Computed values

When Zr substituting for U in UReB3 in P63/mmc (1 in 12) is calculated with HSE, the density of states within about 0.4 eV of the Fermi level is 0.288 states/eV per atom.
We ran GGA-PBEsol on Pd substituting for Co (site 4 of 6) in Ru2Co3 in P3m1 (5.56% Pd) and found that its lattice constant a is 2.606 Å, its lattice constant c is 20.19 Å, its mean distance from the doped site to its 12 nearest neighbours is 2.565 Å and its change in volume per atom is 1.211 %.
When a neutral vacant O site (Va_O) in PbVAsO6 in #149 (simulation box of 27 atoms) is calculated with HSE (remark: doubtful), the computed widest gap near the Fermi level is 1.984 eV.
When Cd replacing Si (Cd_Si) (next to 3 Co and 6 Ti) in TiCoSi in #189 (1 of 9 replaced) is calculated with r²SCAN+SOC (remark: doubtful: the average over energy may be far from the value at the Fermi level itself, and can even change the other way), the density of states within about 0.4 eV of the Fermi level is 0.648 states/eV per atom.
We ran HSE on a (110)-oriented Mn4CoAl5 surface in #123 (t_film = 5.8 Å) and found that its net magnetic moment is 1.66 μB/atom.
When a neutral vacant Pd site (Va_Pd) (next to 4 La and 8 Pd) in LaPd6In in #123 (32-atom supercell, referenced to the pure elements) is calculated with r²SCAN, the formation energy is 1.11 eV.
We ran GGA-PBEsol on a (110)-oriented NiAs-type IrSn surface (t_film = 10.4 Å) and found that its work function is 4.47 eV.
We ran r²SCAN on Sr2SnTe3 in #15 and found that its mean electron effective mass is 0.22 m_e.